* H-terminated Si(110), band of the Si-H stretch of SiH bonded to Ge and two Si (one mode per cell) at the reacting site after the step H* + H* → H2(g) (at two bonded surface atoms (Ge-H and Ge-H)), 1.3 nm² surface cell: DFT (PBEsol) (remark: not checked against measurements; the product may have lower forms) out-of-plane IR intensity per cell 8.5 km/mol